Computed values

When the band of the Si-O stretch of O bonded to Si and Ta (mixed with the Ta-O stretch of O bonded to Si and Ta; one mode per cell) at the reacting site after the step Ta-O-H* + HfCl4 → Ta-O-HfCl3* + HCl (earlier: TaCl5 binds at O-H and loses Cl as HCl, then H2O replaces the grafted group's Cl with OH, releasing HCl (four times)) on Q³ α-cristobalite SiO₂(101) surface (4.9 SiOH nm⁻²) (cell area 1.6 nm²) is calculated with PBEsol (remark: not checked against measurements; the product may have lower forms; rough, from few k-points), the infrared band strength per cell, summed over the two in-plane axes is 44 km/mol.